When interstitial O at the coincidence interface of B20 CoSi(001) with Ta-terminated WC-type TaN(0001) (one solute atom per 1.54 nm², matched at 8:21 surface cells, rotated by 0°, TaN strained by -0.5% and -1.5%) is calculated with DFT (r2SCAN) (remark: not checked against measurements; an idealized interface, with no sites tried inside the TaN; may not be fully relaxed; the host has moments that may be an artifact; the interface was relaxed in a higher electronic state; the conductor would break within itself first), the energy to move a solute from an interstitial site in bulk CoSi to the CoSi fracture surface (negative if bound) is -4.10 eV.
We ran DFT (r2SCAN) on interstitial O at the coincidence interface of B20 CoSi(001) with Ti-terminated TiN(111) (one solute atom per 1.15 nm², matched at 6:15 surface cells, rotated by 0°, TiN strained by 1.5% and -2.4%) (remark: not checked against measurements; an idealized interface, with no sites tried inside the TiN; may not be fully relaxed; the host has moments that may be an artifact; the interface was relaxed in a higher electronic state; the conductor would break within itself first) and found that its fracture-surface segregation energy of an interstitial solute relative to bulk CoSi, solute on the TiN side (negative if bound) is -6.70 eV.